{"formula": "Ga2PSb", "sg": "R3m", "case": "(11-20) surface, 6.2 Å film", "xc": "r²SCAN+D3(BJ)-ATM", "electron affinity χ [eV]": 4.80}
{"formula": "ordered In0.5Ga0.5Se", "sg": "Cm", "case": "atomically thin sheet, 2 layers", "xc": "HSE06@PBE", "computed minimum direct band gap [eV]": 1.960}
{"formula": "CuCa2O2Cl2", "sg": "I4/mmm", "case": "(100) surface plane, 5.7 Å film", "xc": "DFT (r2SCAN)", "vacuum work function [eV]": 4.71}
{"formula": "hausmannite (Mn3O4)", "case": "neutral interstitial O, 28-atom cell", "xc": "DFT (PBE)", "remark": "not the ground state; doubtful: the moment doesn't fit the electron count, so bands are partly filled on this k-mesh", "total spin moment per cell [μB]": 49.83, "maximum atom-resolved spin moment [μB]": 3.897}
{"formula": "epsilon-CoSi", "case": "(001) surface plane, 11.0 Å film", "xc": "DFT (PBEsol)", "nearest-neighbor distance averaged over all atoms [Å]": 2.292, "film thickness (nucleus to nucleus) [Å]": 9.481, "shortest interatomic distance [Å]": 2.268}
{"formula": "TlBaSiH", "sg": "P3m1", "case": "(11-20) surface plane, 11.3 Å film", "xc": "HSE06@PBE", "ionization energy [eV]": 3.96}
{"formula": "SnMoSeS3", "sg": "Pm", "xc": "r²SCAN+rVV10", "density of states N(E) averaged over approximately E_F ± 0.4 eV [states/eV per atom]": 0.239}
{"formula": "NbVO4", "sg": "I-4m2", "case": "(100) surface plane, 5.8 Å film", "xc": "DFT (r2SCAN)", "remark": "doubtful: it includes the strain energy of another functional's geometry", "specific surface energy [J/m^2]": 0.91}
{"formula": "HfNBr", "sg": "Pmmn", "case": "sheet, 3 layers", "xc": "PBE+D3(BJ)", "electron affinity χ [eV]": 3.98}
{"formula": "trirutile MgSb2O6", "case": "neutral Mg vacancy, 36-atom cell", "xc": "DFT (PBEsol)", "remark": "doubtful: the moment doesn't fit the electron count, so bands are partly filled on this k-mesh", "total spin moment per cell [μB]": 1.05, "maximum atom-resolved spin moment [μB]": 0.349}
{"formula": "hexagonal diamond Si", "experiment": "Si (Fd-3m): bulk modulus = 98.8 GPa (isothermal)", "xc": "WC", "bulk modulus B_0 [GPa]": 91}
{"formula": "Co3Ti3GeSi2", "sg": "P-62m", "xc": "LAK", "density of states N(E) averaged over approximately E_F ± 0.4 eV [states/eV per atom]": 0.628}
{"formula": "GeSe", "case": "atomically thin sheet", "xc": "DFT (r2SCAN)", "electron affinity χ [eV]": 3.35}
{"formula": "LaZn2Pt3", "sg": "Cmmm", "xc": "SevenNet-l3i5 (machine-learned potential)", "Hill shear modulus [GPa]": 36.92, "modulus of elasticity (Hill average) [GPa]": 101.8, "maximum phonon frequency at Γ (simulation cell) [cm-1]": 233.6, "alloy formation enthalpy from the P6/mmm parent compounds LaZn5 and LaPt5 [meV atom⁻¹]": -220.9, "Poisson's ratio (Voigt–Reuss–Hill average)": 0.379, "polycrystalline longitudinal sound velocity [km/s]": 3.863}
{"formula": "ordered Mg0.5Zn0.5O", "sg": "Pmn21", "case": "(100) surface plane, 6.6 Å film", "xc": "DFT (PBE)", "specific surface energy [J/m^2]": 1.09}
{"formula": "InTe", "sg": "R3m", "case": "atomically thin sheet, 3 layers", "xc": "vdW-DF-cx", "remark": "doubtful", "ionization energy [eV]": 5.00}